Simulation summary

- S substituting for Cu at the coincidence interface of Al-terminated θ-CuAl2(001) with two sheets of graphene, 1 solute atom/1.08 nm², supercell matching 3:20 surface cells, rotation θ = 15°, ε(graphene) = 3.5%, -0.4%: r2SCAN+rVV10 (remark: not checked against measurements; an idealized interface, with no sites tried inside the graphene) energy to move a solute from a substitutional site in bulk CuAl2 to the CuAl2 fracture surface (negative if bound) -2.10 eV